DFT results

Sc7W3O20 (space group P21212) by r2SCAN+U (remark: the magnetic order is undecided) => net magnetization 0.03 μB/atom
strontium zinc oxide SrZnO₂ (space group No. 122) by hybrid DFT (HSE06) => net magnetization 0.00 μB/atom